crystal & symmetry & system & theory & remark & Ni-rich equilibrium activation enthalpy of diffusion via V_Ni, with its most stable site as the zero of energy [eV] & Al-rich equilibrium activation enthalpy of diffusion via V_Ni, with its most stable site as the zero of energy [eV] \\
\hline
trigonal Al3Ni2 & P-3m1, trigonal & Hf dissolved, Δμ_i ≤ 0 and vacancy E_f ≥ 0 as the only bounds on the rich limits, no limits from other compounds & RPBE on r2SCAN geometries & the same calculation in r2SCAN missed its lab check; may not be converged with the cell's size; this route is in doubt & 6.21 & 2.24 \\